According to r2SCAN+rVV10, C₁₄H₁₆N₂O₄ in Pc has an E_hull of 164 meV atom⁻¹, a cohesive energy per atom of 4.91 eV atom⁻¹ and a volumetric mass density of 1.43 g cm⁻³.

At the r2SCAN+rVV10 level, trigallium heptachloride (Ga₃Cl₇) in Pna2₁ shows an E_hull of 14 meV atom⁻¹, a cohesive energy per atom of 3.12 eV atom⁻¹ and a volumetric mass density of 2.88 g cm⁻³. Experiment gives it a density of 2.74 g/cm³.